Computed values

(001) MnP-type tungsten phosphide surface, 9.3 Å film by PBEsol -> average nearest-neighbor distance ⟨d_NN⟩ 2.437 angstrom, slab thickness d between the centres of the outermost atoms 8.444 angstrom, min. internuclear distance 2.408 angstrom
SnSi3GeC5 in C2221 by PBE -> energy of mixing ΔE_mix (reference states: SnSi4C5 and SnGe4C5, both in space group I-4m2) 4.520 meV/atom
MoRe in R-3m, (10-10) surface, 4.8 Å film by PBEsol -> density of states N(E) averaged over approximately E_F ± 0.2 eV 1.221 states/eV per atom
indium(I) chloride, 2D slab by HSE06@PBE -> computed electronic band gap 3.42 eV
Cd2ZnS2Se in Imm2, (100) surface, 6.1 Å film by HSE06 -> computed smallest direct gap 2.871 eV
Fe-Mn compound Fe2Mn in P-3m1, (0001) facet, 11.9 Å film by PBEsol (remark: not the ground state; doubtful) -> WF 5.07 eV
ZrS2, neutral S vacancy in a sheet, under -0.75% of biaxial strain in its plane, 36-atom cell, S-rich by r²SCAN (remark: doubtful: it includes the strain energy of another functional's geometry) -> E_f 3.37 eV
Y3InGa3AlN8 in Pm by LDA -> formation enthalpy -1.11 eV per atom
(10-10) 6H-zinc sulfide surface, 11.1 Å film by PBE0@PBE -> computed electronic band gap 2.75 eV [observed: bulk ZnS (6H, P63mc): band gap 3.84 eV]
PdTe2 in Pa-3, (111) surface, 11.4 Å film by PBE -> WF 4.95 eV
MoSeTe in Pnma, 2D slab, 2 layers by r2SCAN+D3(BJ) -> cleavage energy E_cl 0.43 J m-2
lanthanum manganese iron silicide La2MnFeSi2 in P-4m2 by PBEsol -> net magnetization 0.33 μB/atom
hafnium antimonide Hf5Sb4 in P6_3/mcm, Ta-for-Hf substitution (14-fold site), 1 in 20 by PBE -> density of states N(E) averaged over approximately E_F ± 0.4 eV 0.594 states/eV per atom
Y3TlZnAs3P in R3m by PET-OMat-S (machine-learned potential) -> Voigt–Reuss–Hill shear modulus 9.22 GPa, Young's modulus (Voigt–Reuss–Hill average) 25.50 GPa, highest Γ-point phonon frequency of the simulation cell 278.6 cm⁻¹, energy of mixing ΔE_mix (reference states: Y3TlZnP4 and Y3TlZnAs4, both in space group P-43m) -1.107 meV/atom
(111) antifluorite potassium sulfide surface, 8.6 Å film by LDA -> conduction band minimum below the vacuum level 0.68 eV
W-Au compound WAu3 in Fm-3m by LDA -> computed electronic band gap 0.00 eV